wurtzite GaN [P6_3mc, #186], Ge-for-N substitution, charge +1, spin 1, about C3v symmetry, nucleus: Ga with 3 N at 1.90 to 1.92 Å and 1 Ge at 2.35 Å, 2.35 Å from the atom with the most spin, mean of 3 alike
functional: HSE
e²qQ/h for ⁶⁹Ga: 39.7 MHz
EFG asymmetry parameter η: 0.21
site spin magnetisation (Voronoi-cell integration): 0.135 electrons
N_s↑ − N_s↓ in the atom's PAW sphere: 0.004 electrons
p-orbital spin population in the atom's PAW sphere: 0.071 electrons
d-orbital spin population in the atom's PAW sphere: 0.023 electrons